Simulation summary

free-standing (110)-oriented film of polar orthorhombic HfO2 (Pmn21, 5 cation layers thick), reference cell for hkl: 3.4 × 5.1 × 3.8 Å, adsorbate loading per face: 2 H2O per 47 Å² | r2SCAN+rVV10 (remark: not checked against measurements; sensitive to the arrangement of H; the k-mesh can miss a band edge) | electron affinity χ referenced to the bulk CBM on the side with the higher vacuum level: 2.57 eV | EA (bulk band edge, lower-vacuum-level surface): 2.54 eV
freestanding Hf0.5Zr0.5O2 membrane with (110) faces and 8 cation layers, derived from the polar oIII polymorph (Pca2_1), Ps along c, interleaved Hf and Zr atomic layers, double-sided NH3 adsorption, 3 per side per 37 Å² cell | r2SCAN+rVV10 (remark: not checked against measurements; some molecules are loosely bound and turn easily; sensitive to the arrangement of H; the k-mesh can miss a band edge) | electron affinity from the bulk CBM, averaged over both surfaces: 0.84 eV
freestanding ZrO2 membrane with (101) faces and 8 cation layers, derived from the polar oIII polymorph (Pca2_1), in-plane lattice biaxially strained by -3%, c is the polar axis, negative face decorated with H⁺ and positive face with OH⁻, each at 1 per 35 Å² | one-shot HSE06 on r2SCAN+rVV10 orbitals and geometries (remark: not checked against measurements; sensitive to the arrangement of H; the k-mesh can miss a band edge) | electron affinity from the bulk CBM at the positive polar surface: 1.49 eV | bulk-based EA of the negatively polarized surface: 1.56 eV